Computed values

BiSbTe3 (R3m) | HSE06 hybrid DFT | computed bandgap energy 0.34 eV
cubic Cs2NaSbCl6 | DFT (PBEsol) | min. optical phonon freq. at Γ (imag. as negative) -27.33 cm^-1 | direction-averaged optical dielectric constant 3.244 | directionally averaged long-wavelength refractive index 1.801 | birefringence n∥ − n⊥ relative to the optic axis 0.000